At the DFT-HSE06 level, interstitial W in diamond cubic Si (Fd-3m) (charge +1, spin 1/2, about C3v symmetry, nucleus: Si with 4 Si at 2.35 to 2.37 Å, 5.93 Å from the atom with the most spin, mean of 3 alike) (remark: sensitive to the k-mesh; the isotropic part lacks core polarization) shows a ²⁹Si isotropic hf coupling (Axx + Ayy + Azz)/3 of -7.22 MHz and a ²⁹Si anisotropic HFCC A_aniso (A∥ = A_iso + 2A_aniso) of -0.98 MHz.